* monoclinic KO2 [#15]: HSE06+D3 calculated band gap Eg 2.38 eV